Computed values

L12 MnPt3 | hybrid DFT (HSE06) | lowest optical phonon at the zone centre (negative if imaginary): 120.7 cm⁻¹
intermetallic Ru5Ni (P-6m2), at 5 GPa | PET-OMat-S (machine-learned potential) | lowest optical phonon at the zone centre (negative if imaginary): 84.14 cm⁻¹
cadmium oxide (CdO) (R3m), -2% uniaxial strain along [0001] | PET-OMat-S+D3(BJ) (machine-learned potential) | lowest optical phonon at the zone centre (negative if imaginary): 46.38 cm⁻¹
ZrHf2SSe5 (P3m1) | r²SCAN+D3(BJ) | lowest optical phonon at the zone centre (negative if imaginary): 18.08 cm⁻¹
NdCoSi3 (I4mm) | DFT (PBEsol) | lowest optical phonon at the zone centre (negative if imaginary): 142.8 cm⁻¹
cadmium lead tin sulfide (Cd2Pb2SnS5) (R3m) | DFT (r2SCAN) | lowest optical phonon at the zone centre (negative if imaginary): 33.26 cm⁻¹
cesium potassium telluride (CsKTe) (R-3m) | MACE-MPA-0 (machine-learned potential) | lowest optical phonon at the zone centre (negative if imaginary): 27.39 cm⁻¹
rubidium potassium lithium selenide (RbKLi2Se2) (P4mm) | PET-OMat-S+D3(BJ) (machine-learned potential) | lowest optical phonon at the zone centre (negative if imaginary): 80.78 cm⁻¹